## CoSiN2 (No. 194)
DFT (r2SCAN) results
theoretical band gap: 0.00 eV

## Ir2Zr2Ca (No. 139), (001)-plane biaxial strain: -1.5%
PET-OMAD-S (machine-learned potential) results
energy relative to the unstrained cell: 5.860 meV/atom
mean in-plane stress, positive in tension: -2.485 GPa

## ZnCdMg2O4 (No. 8)
DFT (PBEsol) results
electron effective mass: 0.23 m_e

## AlKCs2H6 (No. 225)
PET-OMAD-S (machine-learned potential) results
longitudinal speed of sound in a polycrystal: 3.641 km/s
transverse speed of sound in a polycrystal: 2.270 km/s
elastic Debye temperature: 292.0 K

## Be2LiKP2 (No. 164)
mBEEF results
formation energy: -0.61 eV/atom

## Cd5HgZn2Se8 (P3m1)
PET-OMAD-S (machine-learned potential) results
bulk modulus: 53 GPa

## InAl2P3 (Imm2), at 3 GPa
AM05 results
theoretical band gap: 1.42 eV

## PbSnLa6O4 (No. 65)
DFT (r2SCAN) results
volume: 23.9 Å³/atom

## Sc4CdP4S (No. 160)
PET-OMAD-S (machine-learned potential) results
remark: without LO-TO splitting
highest zone-center phonon: 385 cm-1

## CdZnMg2Se4 (No. 82)
DFT (PBEsol) results
elastic constant C13: 45.64 GPa
elastic constant C33: 66.21 GPa
elastic constant C44: 25.06 GPa
Poisson's ratio (Hill average): 0.350
longitudinal speed of sound in a polycrystal: 4.146 km/s
transverse speed of sound in a polycrystal: 1.991 km/s

## Ba2N2Br (No. 15)
PET-MAD-S 1.6 (machine-learned potential) results
volume: 25.3 Å³/atom

## InTi4 (No. 71)
TPSS results
density of states within about 0.4 eV of the Fermi level: 1.304 states/eV per atom